GeSb2Se2Te2 (Cm), sheet, 1 layer by rVV10 -> formation energy -0.09 eV per atom
(100)-oriented t-ZrO2 surface, slab thickness = 10.8 Å by r2SCAN (remark: doubtful: the cells may differ in a second way, such as a distortion that only some of them made, so their differences needn't come from the stated change) -> ionization energy 6.09 eV
(11-20)-oriented AgInS2 surface (P3m1, No. 156), slab thickness = 8.2 Å by PBEsol -> electron affinity 4.76 eV
CuFeTi2O6 (R3, No. 146), Ta_{Ti} (site 2 of 2), site fraction 1/8 by PBE (remark: doubtful: it includes the strain energy of another functional's geometry) -> substitution energy 0.35 eV